DFT results

Rh [Fm-3m], random substitution of rhodium by copper, 12.0 defects per 100 lattice sites / PBEsol / typical nearest-neighbor distance d(Cu–Cu): 2.62 Å / typical dNN(Cu→Rh): 2.64 Å / typical nearest-neighbor distance d(Rh–Rh): 2.64 Å
Ru [P6_3/mmc], random substitution of ruthenium by copper, 12.0 defects per 100 lattice sites / PBEsol / typical nearest-neighbor distance d(Cu–Cu): 2.62 Å / typical dNN(Cu→Ru): 2.60 Å / typical nearest-neighbor distance d(Ru–Ru): 2.59 Å